Computed values

Crystal	Symmetry	Functional	Volume per atom [Å^3/atom]
Mg₂V₃O₈	C2/m	r2SCAN	10.3